Calculated properties

Sn2PtS4Se2, sheet, +0.8% biaxial strain in its plane
functional: PBE
lowest q = 0 optical phonon frequency ν_opt (minus sign if imaginary): 54.53 cm^-1

BiNiSc [F-43m, cubic], at the lattice parameters of ScNiSb
functional: r2SCAN
lowest q = 0 optical phonon frequency ν_opt (minus sign if imaginary): 198.2 cm^-1

AuSi3Sr [I4mm, tetragonal]
functional: r2SCAN
lowest q = 0 optical phonon frequency ν_opt (minus sign if imaginary): 104.8 cm^-1

Nb2Zr [Fd-3m, cubic]
functional: PET-OMat-S (machine-learned potential)
lowest q = 0 optical phonon frequency ν_opt (minus sign if imaginary): 109.1 cm^-1

AgLi2Sb [Cmcm, orthorhombic], (001)-plane biaxial strain: +1.6%
functional: LDA
lowest q = 0 optical phonon frequency ν_opt (minus sign if imaginary): 22.09 cm^-1

luzonite AlGa3As4 [P-43m]
functional: r2SCAN
lowest q = 0 optical phonon frequency ν_opt (minus sign if imaginary): 81.32 cm^-1

Zr5SiN8 [F-43m]
functional: PET-OMAD-S (machine-learned potential)
lowest q = 0 optical phonon frequency ν_opt (minus sign if imaginary): 69.21 cm^-1

GeO4Ti [F-43m, cubic], at the lattice parameters of SiGeO4
functional: r2SCAN
lowest q = 0 optical phonon frequency ν_opt (minus sign if imaginary): -303.2 cm^-1

alpha-quartz silica, (0001)-plane biaxial strain: +1%
functional: PBEsol+D3(BJ)-ATM
lowest q = 0 optical phonon frequency ν_opt (minus sign if imaginary): 123.3 cm^-1
average electronic part of the relative permittivity: 2.521
long-wavelength index of refraction (isotropic average): 1.588
birefringence Δn (ne − no): 0.008
expt.: unstrained SiO2 (quartz (amethyst), P3121): size of the birefringence 0.009 (single crystal); unstrained SiO2 (quartz, P3121): refractive index 1.55 (average index); unstrained SiO2 (α-quartz, P3121): electronic permittivity 2.4

C3GeO8 [C2, monoclinic]
functional: MACE-MPA-0+D3(BJ) (machine-learned potential)
lowest q = 0 optical phonon frequency ν_opt (minus sign if imaginary): 114.2 cm^-1

Cd2SSe [P63mc, hexagonal]
functional: PBE
lowest q = 0 optical phonon frequency ν_opt (minus sign if imaginary): 25.97 cm^-1

CdSnGa4O8 [F-43m]
functional: MACE-MPA-0 (machine-learned potential)
lowest q = 0 optical phonon frequency ν_opt (minus sign if imaginary): 108.9 cm^-1